Computed values

one added water molecule (whole or as two hydroxyls) in amorphous InGaZnO4 of low density (5.24 g/cm³), at a site beside a void where it rests at charge 0 as two hydroxyls, with O bonded to Zn at 2.04 Å, In at 2.15 Å, In at 2.61 Å, and O bonded to Zn at 1.90 Å, Zn at 2.00 Å; HSE06 (relaxed in HSE06) (remark: a learned potential made the glass; not checked against measurements, and a related check on crystals missed; one site in one model); energy as two hydroxyls less that as the whole molecule: -0.51 eV